DFT results

Nb at the Mo/TaN coincidence phase boundary, (110) plane of Mo against the N-terminated (0001) plane of WC-type TaN, most favorable segregation site, 1 solute per 1.05 nm², supercell with 15:14 surface cells, rotation angle 0.4°, in-plane strains in TaN of 1.4% and -0.7% | r2SCAN meta-GGA (remark: an idealized interface, with no sites tried inside the TaN) | distance between the niobium solute and its closest nitrogen neighbor: 2.17 angstrom | distance between the niobium solute and its closest molybdenum neighbor: 2.66 angstrom | distance between the niobium solute and its closest tantalum neighbor: 2.85 angstrom | q_Bader of the Nb solute: 1.29 e | V_Voronoi of the Nb solute: 14.0 Å3